DFT results

AgSn in P-6m2, on the lattice of AgAl
functional: PBEsol
remark: without LO-TO splitting
top zone-centre optical mode: 241 cm-1

ferroelectric lithium niobate, strained +4.5% in shear between [1-100] and [0001]
functional: HSE06@PBE
calculated energy gap: 5.35 eV
experiment: unstrained LiNbO3 (R3c): band gap = 4.0 eV (approximate)